A B atom (in B2H6; bonded to 3 H, and to N of the surface) of reacted B2H6 (rearranged) on clean GaN(10-10) (coverage 1.01 per nm²) was studied in PBEsol ΔSCF on r2SCAN+rVV10 geometries (remark: its lab check passed, but had no case like this; other products may be lower), where its B 1s BE (vs. E_vac of the adsorbate-free surface, one-point calibration to experiment) equals 194.74 eV.

Within HSE06 ΔSCF on r2SCAN+rVV10 geometries, a B atom (bonded to 4 H and B; 1.8 Å above the adsorbate-free surface's top heavy atom) of intact adsorbed B2H6 on pristine monoclinic HfO₂(001) (coverage 0.95 per nm²) (remark: its lab check passed, but had no case like this; the surface is metastable, as it has a lower form; at best metastable, as a reacted form is lower; a bond of the surface opens) is found to have a B 1s BE (vs. E_vac of the adsorbate-free surface, one-point calibration to experiment) of 196.29 eV.